Computed values

Compound & Symmetry & System & Functional & Mean atomic volume [Å3/atom] \\
\hline
Ag2Ga & P-62m & +0.5% biaxial strain in the (0001) plane & PET-OMat-S (machine-learned potential) & 17.4 \\
Si2GeSn & Cm & +1% biaxial strain in the (001) plane & GFN1-xTB (tight binding) & 25.0 \\